Computed values

According to HSE06+D3(BJ), interstitial O near the interface of amorphous HfO2 on monolayer MoS2 (0.1 Å into the monolayer MoS2 from interface 1, bonded to 1 S at charge 0, bonded to 1 H + 1 Hf at charge -2) (remark: one site in one model) has a total spin magnetization in charge state -1 of 1 μB, a d_min of the O atom (bond to S, q = -1) of 1.507 Å, an IAO charge of the O atom, charge state -1 of -0.86 e and a maximum on-site spin moment from Hirshfeld partitioning, on Mo, charge state -1 of 0.45 μB.
At the PBEsol level, Fe (elemental iron) in Im-3m (fully relaxed (112)[11-1] shear deformation) shows a volumetric strain at a shear strain of 1.4% of 0.0 %, a volumetric strain at a shear strain of 3.5% of 0.0 %, a volumetric strain at a shear strain of 7% of 0.3 %, a volumetric strain at a shear strain of 10.5% of 0.7 %, a volumetric strain at a shear strain of 14% of 1.3 % and a volumetric strain at a shear strain of 17.5% of 2.0 %.
According to r²SCAN, a Si dangling bond (backed by three Si, a centre of the Pb family) near the interface of SiO2 on Si0.75Ge0.25(110) strained to the silicon lattice (0.7 Å into the Si0.75Ge0.25 from interface 2, total charge 0, reaction: Si• + H2O → Si-OH + H) (remark: one path at one site in one model; the bonds that change differ from those named; the released atom ends up bonded, not free; the products have a lower arrangement; not checked against measurements) has an E_FS − E(DB⁰) − E(H2O, gas) of 0.41 eV.
According to r²SCAN+rVV10, SiH2Cl2 on As-dimer-terminated GaAs(100)-(2×2) with an H coverage of one per dimer (molecular adsorbate, areal density 0.78 nm⁻²) has an adsorbate charge state from Bader charge analysis (net charge, electron gain negative) of -0.03 e and a change in vacuum level on adsorption of -0.33 eV.